First-principles data

r2SCAN+U gives orthorhombic Fe1 Ga2 O8 Te1 in Cmmm a DOS(E$_{F}$) (with SOC) of 0.19 per eV per atom.

r2SCAN+rVV10 gives tetragonal C$_{24}$H$_{20}$O$_{4}$PRe in I$\bar{4}$ an atomic volume of 10.2 Å³/atom.